{"compound": "NaCaNdF6", "space_group": "P3", "method": "r2SCAN0", "remark": "4f moments left out", "net magnetic moment [μB/atom]": 0.0}
{"compound": "monoclinic ZrFeO₄", "space_group": "P2₁/c, monoclinic", "method": "r2SCAN+U", "volume [Å³/atom]": 11}